DFT results

With PET-MAD-S 1.6 (machine-learned potential), we obtain for the (010) surface of Sc3GaN4 [C2/m] (4.7 Å film) a surface energy per unit area of 2.97 J/m².